Simulation summary

When C1 Fe2 Ni1 Zn1 (P4/mmm) (↑↑ spin arrangement) is calculated with DFT (r2SCAN), the N(E) within ~0.4 eV of E$_F$ is 0.561 states/eV per atom, the electron spin polarization in an energy window around E$_F$ is -44.03 % and the largest local magnetic moment (spin contribution) is 2.334 μB. When Ga1 Ni1 Zr4 (P4/mcc) is calculated with DFT (r2SCAN), the N(E) within ~0.4 eV of E$_F$ is 1.155 states/eV per atom.